First-principles data

Calculations on Ta4CrW3N4 in No. 107 ((001) in-plane biaxial strain of -1.5%) with HSE06 (remark: doubtful) yield a strain energy of 12.38 meV/atom.

Calculations on AlB2-type CrB2 in No. 191 ((0001) in-plane biaxial strain of -1%) with HSE06 (remark: doubtful) yield a strain energy of 3.716 meV/atom and an average in-plane stress (tensile positive) of -7.567 GPa.

Calculations on CSi5 in No. 155 ((0001) in-plane biaxial strain of +1%) with SevenNet-0 (machine-learned potential) yield a strain energy of 1.763 meV/atom and an average in-plane stress (tensile positive) of 1.706 GPa.

Calculations on Fe2CoMn3 in No. 10 ((010) in-plane biaxial strain of -0.5%) with CHGNet 0.3.0 (machine-learned potential) yield a strain energy of 0.496 meV/atom and an average in-plane stress (tensile positive) of -1.380 GPa.

Calculations on moganite (SiO2) in No. 15 (-1.5% uniaxial deformation along [100]) with BKS (force field) (remark: doubtful) yield a strain energy of 0.947 meV/atom and a uniaxial normal stress (compression negative) of -1.694 GPa.

With r2SCAN+D3(BJ), we obtain for In2Te3 in No. 36 ((001) in-plane biaxial strain of +1%) a strain energy of 1.092 meV/atom and an average in-plane stress (tensile positive) of 0.523 GPa.

Calculations on Hf2Ge in No. 140 ((110) in-plane biaxial strain of -1.6%) with PBEsol (remark: doubtful) yield a strain energy of 9.029 meV/atom.

With MACE-MPA-0+D3(BJ) (machine-learned potential), we obtain for wurtzite-stannite Cu2ZnGeS4 (-0.8% uniaxial deformation along [010]) a strain energy of 0.302 meV/atom and a uniaxial normal stress (compression negative) of -0.657 GPa.